At the PBEsol level, a sheet of Ge2SSe (+2% uniaxial strain in its plane, at right angles to a shortest lattice vector, other dimensions held) shows a lowest optical phonon at the zone centre (negative if imaginary) of 78.22 cm⁻¹.

At the PET-OMat-S+D3(BJ) (machine-learned potential) level, trigonal In3Ga2AlAs6 (P3m1) shows a lowest optical phonon at the zone centre (negative if imaginary) of 27.66 cm⁻¹.

According to PBEsol, monoclinic SnSiO4 (P2) (-3% [010] uniaxial strain) has a mean electron effective mass of 0.45 electron masses.

At the PET-OMat-S+D3(BJ) (machine-learned potential) level, wurtzite ZnS (P63mc) (+2.25% uniaxial strain along [0001], other dimensions held) shows a lowest optical phonon at the zone centre (negative if imaginary) of 71.25 cm⁻¹.

At the PBEsol level, tetragonal SrCaTi2O6 (I-42m) (-3.6% biaxial strain parallel to (001), zero out-of-plane strain) shows a static dielectric constant of 95.6. When unstrained Sr0.5Ca0.5TiO3 (alloy) is measured, the static permittivity is 236 (ceramic, at 1.2 GHz).

According to PBE, hexagonal TbNi3Sn2 (P-62m) has a lattice constant a of 9.276 Å and a lattice constant c of 4.255 Å.

According to mBJ, cubic CsTlI3 (Pm-3m) has a calculated band gap of 0.00 eV.

At the r2SCAN level, rhombohedral NaNbN2 (R-3m) (+2% [1-100] uniaxial strain) shows a mean transverse strain of -0.338 %.

According to r2SCAN, rock salt BaO (Fm-3m) has a mean electron effective mass of 0.50 electron masses. As measured, BaO (phase not stated) has an electron mass of 0.86 m_e (500 to 700 K, polaron, Hall mobility).

At the PBEsol level, monoclinic AlGa2N3 (Cc) shows a shortest distance from Ga to its first shell of neighbours of 1.945 Å and a longest distance from Ga to its first shell of neighbours of 1.955 Å.

At the PBEsol level, rhombohedral K5CuSb2 (R-3m) ((0001) in-plane biaxial strain of -2.4%) (remark: doubtful) shows a hole mass (harmonic mean over directions) of 1.073 m_e.

At the r2SCAN level, cubic double perovskite Cs2AgInBr6 shows a volume of 33.9 Å³ per atom.